Crystal & Symmetry & System & Theory & Theoretical band gap [eV] \\
\hline
monoclinic ScIn₃S₆ & P2₁/m & - & LDA & 1.02 \\
tetragonal CoNiAgAl₃ & I4/mmm & - & HISS & 0.00 \\
Mo2Ru5 & R-3m & (10-11) surface, 9.3 Å film & r2SCAN+D3(BJ)-ATM+SOC & 0.00 \\
HfTi2SiC4 & P3m1 & (11-20) surface, 5.0 Å film & HSE06 & 1.20 \\
Hf3Co & Pm-3n & - & PBEsol & 0.00 \\
(110) tetragonal Ag₅Al₂ surface & I4/mmm & slab thickness = 8.7 Å & HSE06 & 0.00 \\
(112̄0) rhombohedral CsRbO surface & R3m & slab thickness = 10.3 Å & HSE06 & 1.51 \\
(110) cubic MgAuSb surface & F4̄3m & slab thickness = 11.4 Å & v2-sregTM & 0.00 \\